First-principles data

- tetragonal Sc2CuIn in P4/mmm: PET-MAD-S 1.6 (machine-learned potential) bulk modulus B_0 76 GPa
- orthorhombic Zr2Pt in Immm: EAM (force field) bulk modulus B_0 126 GPa
- monoclinic Ba2O8I3Br in C2: SevenNet-l3i5 (machine-learned potential) (remark: doubtful: the cell is unstable against strain in DFT) bulk modulus B_0 19 GPa
- NaHgSbSe4 in I-4: HSE12s bulk modulus B_0 15 GPa
- HfZrTiN3 in P3m1: GGA-PBEsol bulk modulus B_0 276 GPa
- orthorhombic CrMo2Pt6Zn3 in Cmmm: GGA-PBEsol (remark: not the ground state) bulk modulus B_0 226 GPa
- tetragonal In2GaAlAs4 in P-4m2: PET-OMAD-S (machine-learned potential) bulk modulus B_0 59 GPa
- orthorhombic Cs2AgAuTiS4 in C222: PET-MAD-S 1.6 (machine-learned potential) bulk modulus B_0 27 GPa
- monoclinic In2Ga2Se2STe in Cm: HSE06+D3(BJ) bulk modulus B_0 34 GPa
- tetragonal Sc2TiGeN in P4/mmm: GGA-PBEsol bulk modulus B_0 137 GPa
- LiSr2LaSe4 in P2/m: HSE bulk modulus B_0 44 GPa
- hexagonal La2PdCuGe2 in P-6m2: GGA-PBEsol bulk modulus B_0 88 GPa
- Sr2Mn2OSe2F2 in I4/mmm: SevenNet-l3i5 (machine-learned potential) bulk modulus B_0 64 GPa
- trigonal SnGe4Si in P3m1: MACE-MPA-0 (machine-learned potential) bulk modulus B_0 65 GPa
- monoclinic HgTeSeS in C2/m: DFT-LDA (remark: doubtful: it relaxed to a cell whose proportions differ from the given one's by over 8%) bulk modulus B_0 43 GPa
- monoclinic SnPt3O8 in C2/m: GGA-PBEsol bulk modulus B_0 210 GPa